DFT results

| compound | symmetry | method | average QTAIM atomic volume of Rb [Å^3] | average QTAIM atomic volume of Na [Å^3] | average QTAIM atomic volume of Cd [Å^3] | average QTAIM atomic volume of F [Å^3] |
|---|---|---|---|---|---|---|
| Cd₃F₁₂NaRb₄ | Im3̄m | r²SCAN | 25.4 | 7.8 | 13.1 | 15.7 |